Task: estimate the PBE0@PBE result for Bi2OTeCl2 (P-4m2).
Answer: calculated band gap 1.9 eV

Task: estimate the PBEsol result for rhombohedral Ti4C3 (#160) (+2% uniaxial deformation along [0001]).
Answer: volume 11 Å³/atom